{"compound": "YSc2", "space_group": "#164", "system": "Hf atom occupying an Y lattice site, 1-in-9 replacement", "method": "r²SCAN+D3(BJ)", "average DOS within approximately ±0.4 eV of the Fermi level [states/eV per atom]": 1.598}